Computed values

At the r²SCAN+rVV10 level, bis(ethylcyclopentadienyl)ruthenium adsorbed on a full inhibitor layer of benzotriazole (bound by benzotriazole → C6H4N3* + ½ H2; 5.0 per nm²), less one molecule per cell, on bare (100) face of TiN (1.78 nm² of surface per supercell) shows a shortest H–C distance between the molecule and an inhibitor (H in the molecule, C in the inhibitor) of 2.67 Å, a precursor Ru height above the top non-hydrogen atom of the undisturbed layer of 2.9 Å and a Q_Bader(adsorbate) of 0.00 e.